First-principles data

Crystal, Symmetry, Method, Remark, Alloy formation energy referenced to the Fm-3m phases of cobalt and platinum [meV/atom]
L10 CoPt, -, WC, doubtful: it includes the strain energy of another functional's geometry, -78.79
Co7Pt intermetallic, "Fm-3m, #225", PBEsol+SOC, doubtful: it includes the strain energy of another functional's geometry, -5.945